Calculated properties

* MgZn7Se8 [F-43m], interstitial H, an ordered alloy: DD-RSH-CAM distance from the H atom to its nearest neighbour, Se (charge +1) 1.47 Å, distance from the H atom to its nearest neighbour, Zn (charge -1) 1.73 Å